## intermetallic MgHfZnGa (Pmmm), under biaxial strain of +1.5% in the (010) plane
HSE06 results
density of states N(E) averaged over approximately EF ± 0.2 eV: 0.260 states/eV per atom
average Fermi velocity: 7.528 10⁵ m/s
strain energy: 4.286 meV per atom
average in-plane normal stress (+ tensile, − compressive): 2.544 GPa

## NbMo5Pt2 (P-4m2)
r²SCAN results
cell volume per atom: 15.8 Å³ per atom

## CuO (copper oxide) (P42/mmc), under uniaxial strain of +2.4% in the [001] direction
PBEsol+DMFT results
largest persistent d-electron local moment in the paramagnet: 0.833 μB
largest instantaneous d-shell magnetic moment: 0.937 μB

## Ti2AuC (R3m)
r²SCAN results
cell volume per atom: 13.9 Å³ per atom

## NbNS (P21/c)
r2SCAN+D3(BJ)-ATM results
cell volume per atom: 13.9 Å³ per atom

## cubic Laves phase LuIr2
GGA-PBEsol results
density of states N(E) averaged over approximately EF ± 0.2 eV: 0.659 states/eV per atom
free-carrier plasma energy averaged over all directions: 2.601 eV
product of resistivity and electron mean free path, averaged over directions: 22.48 10⁻¹⁶ Ω m²

## AlTe (aluminum telluride) (R-3m), under biaxial strain of -1.5% in the (0001) plane
PBEsol+D3 results
computed smallest direct gap: 1.807 eV

## intermetallic Fe2Ni2In (R-3m)
r²SCAN results
net magnetization: 1.36 μB per atom

## RbTaSI3Cl (P1)
r²SCAN results
total (electronic + ionic) dielectric constant: 7.3

## intermetallic Ca5Ag (P4/mmm)
BEEF-vdW results
density of states N(E) averaged over approximately EF ± 0.4 eV: 1.060 states/eV per atom

## Na2CaSnCl6 (R3)
B3LYP+SOC results
B0: 24 GPa

## InGa3AlN5 (indium gallium aluminum nitride) (R3m)
rVV10 results
computed energy gap: 0.76 eV

## Cu4SnSiS6 (Cm), under biaxial strain of -2.4% in the (001) plane
LDA results
cell volume per atom: 17.2 Å³ per atom

## SrGe2 (I41/amd)
vdW-DF2 results
density of states N(E) averaged over approximately EF ± 0.2 eV: 0.473 states/eV per atom

## CuPtAl2 (Pmmm)
optB88-vdW results
cell volume per atom: 14.4 Å³ per atom

## InGa3NP2As (Pmm2), (001) plane strained biaxially by +3%, remaining dimensions unchanged
r²SCAN results
remark: without LO-TO splitting
highest-frequency Γ mode without LO–TO splitting: 523 1/cm